{"compound": "Ni(Me-amd)2 adsorbed on Al/Ni-terminated NiAl(110) precovered with 4.9 CN per nm²", "system": "1.64 nm² cell, Me-amd: N,N'-dimethylacetamidinate", "method": "rev-vdW-DF2", "minimum bond length from adsorbed-species nickel to surface aluminum [Å]": 2.60, "d_Ni–N of the adsorbed species [Å]": 1.94}